DFT results

| crystal | system | method | remark | result |
|---|---|---|---|---|
| hydroxylated (101) surface of α-cristobalite SiO₂, 4.9 OH nm⁻², all single silanols | reaction Hf-O-H* + GaMe3 → Hf-O-GaMe2* + CH4 (next cycle's ligand exchange; following O-H* + HfCl4 → O-HfCl3* + HCl and then O-HfCl3* + H2O → O-HfCl2(OH)* + HCl and then O-HfCl2(OH)* + H2O → O-HfCl(OH)2* + HCl and then O-HfCl(OH)2* + H2O → O-Hf(OH)3* + HCl; the grafted Hf is bonded to one O and one OH of the surface), 1.63 nm² cell | HSE06-D3(BJ)//r2SCAN+rVV10 | r2SCAN+rVV10 missed its lab check on barriers | Ea from the adsorbed state 0.80 eV; apparent activation energy (TS relative to the separated reactants) -0.07 eV; Ea,rev (from adsorbed products) 1.45 eV; effective energy barrier including the desorption step (largest climb from any state to any later state) 0.80 eV |
| H-passivated Si(100)-2×1 with each dimer atom bonded to one H | reaction Ru(chd)(CO)3 → Ru(chd)(CO)2* + CO (Ru(chd)(CO)3 = tricarbonyl(1,3-cyclohexadiene)ruthenium), 1.18 nm² cell | ωB97M-V//r2SCAN+rVV10 | r2SCAN+rVV10 missed its lab check on barriers | activation barrier relative to the adsorbed state 1.50 eV; apparent barrier (transition state vs. separated reactants) 0.93 eV |
| clean Mo(110) | reaction F* + H* → HF (ligand's removal by adsorbed hydrogen; following HF → F* + H*), 1.12 nm² cell | RPBE//r2SCAN+rVV10 | not checked against measurements | activation energy 1.62 eV; Ea,rev (from adsorbed products) 0.16 eV; effective energy barrier including the desorption step (largest climb from any state to any later state) 1.62 eV |
| hydroxylated hexagonal La₂O₃(0001) at a coverage of 10.0 OH per nm² | reaction O-H* + O-Hf(C5H5)(NMe2)2* → (O)2Hf(C5H5)(NMe2)* + HNMe2 (later ligand exchange; following O-H* + HfCp(NMe2)3 → O-Hf(C5H5)(NMe2)2* + HNMe2; the grafted Hf is bonded to one O and one OH of the surface), 1.20 nm² cell | RPBE//r2SCAN+rVV10 | r2SCAN+rVV10 missed its lab check on barriers | activation energy 0.27 eV; Ea,rev (from adsorbed products) 0.48 eV; effective energy barrier including the desorption step (largest climb from any state to any later state) 0.27 eV |
| hydroxyl-covered β-Ga₂O₃(010) surface bearing 5.8 terminal and 5.8 bridging OH groups nm⁻² | reaction O-H* + MoO2Cl2 → O-MoO2Cl* + HCl (first ligand exchange), 1.37 nm² cell | RPBE//r2SCAN+rVV10 | r2SCAN+rVV10 missed its lab check on barriers; a higher saddle may lie on the way | Ea from the adsorbed state 0.95 eV; apparent activation energy (TS relative to the separated reactants) 0.83 eV; Ea,rev (from adsorbed products) 0.50 eV |
| β-Si₃N₄(0001) with surface group densities of 6.0 nm⁻² for OH and 6.0 nm⁻² for NH | etch step (*N)2(*NH)Si(OH) + HCl(g) → (*N)(*NH)SiCl(OH) + *NH (HCl breaking the Si-N back bond (to *N)), 1.50 nm² cell | r2SCAN+rVV10 | this method missed its lab check on barriers; the surface is metastable, as it has a lower form | Ea (from the adsorbed state) 3.00 eV; E(TS) − E(separated reactants) 2.64 eV; Ea,rev (from an intermediate) 2.53 eV |
| bare TiN(100) | reaction benzotriazole → C6H5N3* (with its ring open), 1.16 nm² cell | optB88-vdW//r2SCAN+rVV10 | r2SCAN+rVV10 missed its lab check on barriers | activation barrier relative to the adsorbed state 0.21 eV; apparent barrier (transition state vs. separated reactants) -1.32 eV |
| GaN(0001), with OH on three in four of the top Ga atoms and H2O on the rest | reaction O-H* + SiMe3(NMe2) → O-SiMe3* + HNMe2 (first ligand exchange), 1.05 nm² cell | r2SCAN+rVV10 | this method missed its lab check on barriers; a lower path may exist; the polar slab has an unscreened field | Ea from the adsorbed state 1.24 eV; apparent activation energy (TS relative to the separated reactants) 0.58 eV; Ea,rev (from adsorbed products) 1.53 eV; effective energy barrier including the desorption step (largest climb from any state to any later state) 1.24 eV |
| bare GaN(101̄0) surface | reaction Al (adatom) + Ga (top layer) → Al (top layer) + Ga (adatom) (an adatom's exchange into the top layer), 1.32 nm² cell | RPBE//r2SCAN+rVV10 | not checked against measurements | activation energy 1.01 eV; reverse barrier height Eb,rev 2.74 eV |
| bare InP(110) surface | reaction Zn(CH3)2(g) → ZnCH3* + CH3* (dissociative adsorption; ZnCH3 goes to the P atom and CH3 to the In atom) at two top atoms that surface each other across a trough (bare In and bare P), 1.47 nm² cell | HSE06-D3(BJ)//r2SCAN+rVV10 | r2SCAN+rVV10 missed its lab check on barriers | Ea from the adsorbed state 0.20 eV; apparent activation energy (TS relative to the separated reactants) -0.85 eV; reverse barrier height Eb,rev 0.15 eV; maximum uphill energy along the reaction pathway, from any state to any later one 0.20 eV |
| amorphous HfO₂ with 6.7 OH/nm² | reaction O-H* + SiMe2(NMe2)2 → O-SiMe2(NMe2)* + HNMe2 (SiMe2(NMe2)2 = bis(dimethylamino)dimethylsilane), 1.19 nm² cell | rev-vdW-DF2//r2SCAN+rVV10 | r2SCAN+rVV10 missed its lab check on barriers; one patch of a glass that a learned potential made | activation barrier relative to the adsorbed state 0.56 eV; apparent barrier (transition state vs. separated reactants) -0.39 eV |
| Cu₂O(100) surface bearing 5.6 bridging OH groups per nm², representing the native oxide of copper | reaction TiCl4 → TiCl3* + Cl* (with one of the surface's OH pulled off it and onto the Ti, so that the unit has no bond to the surface), 1.43 nm² cell | HSE06-D3(BJ)//r2SCAN+rVV10 | r2SCAN+rVV10 missed its lab check on barriers; includes a rearrangement of the surface | activation barrier relative to the adsorbed state -0.02 eV |
| (100)-(2×1) Si₀.₅Ge₀.₅ with one F on each dimer atom | etch step F2(g) → F (on a further Si and a further Ge) + F (on its neighbour Ge), with the surface's Si-Ge parted (the first reaction of F2 near the Ge-Ge back bond of (*Ge)2(*SiF)GeF), 1.22 nm² cell | RPBE//r2SCAN+rVV10 | r2SCAN+rVV10 missed its lab check on barriers; another bond may react more easily; one random arrangement of the alloy | Ea from the adsorbed state 0.09 eV; energy of the transition state relative to the isolated reactants 0.27 eV; transition-state energy relative to the final state, ETS − EFS 4.43 eV; effective activation energy Ea,eff (largest uphill climb from any state to a later one) 0.27 eV |
| Ge(100)-(2×1), with one H on each dimer atom | etch step (*Ge)2(*GeH)GeH + F(g) → (*Ge)2(*GeH)Ge• + HF(g) (F• taking H), 1.28 nm² cell | r2SCAN+rVV10 | this method missed its lab check on barriers; a lower path may exist; no saddle was found; semilocal DFT tends to lower or remove radicals' barriers | energy barrier measured from the path's initial state 0.00 eV; overall Ea (max. rise from any state to a later one, incl. desorption) 0.19 eV |
| BPSG dielectric containing three boron and two phosphorus atoms per 14 silicon atoms (represented by Si₂₈B₆P₄O₇₅) | reaction Si-O + NH3 → Si-NH2 + H-O of one molecule with one Si-O bond, mean over 3 typical bonds | r2SCAN+rVV10 | barely checked against measurements; the glass is a bond-switching model; probably about 0.2 eV too low, to judge by coupled cluster on molecules; at some sites a higher saddle may lie on the way; at some sites it includes the molecule's move from another atom, where it may react more easily | reaction barrier measured from the molecule's most stable state beside the bond 2.31 eV |
| otherwise H-covered Si0.25Ge0.75(001)-2×1 | reaction SiHCl3(g) → SiHCl2* + Cl* (dissociative adsorption) at the two atoms of one dimer (bare Si and bare Si), 2.51 nm² cell | RPBE//r2SCAN+rVV10 | r2SCAN+rVV10 missed its lab check on barriers; one random arrangement of the alloy | Ea from the adsorbed state 0.19 eV; apparent activation energy (TS relative to the separated reactants) 0.46 eV; reverse barrier height Eb,rev 1.95 eV; maximum uphill energy along the reaction pathway, from any state to any later one 0.46 eV |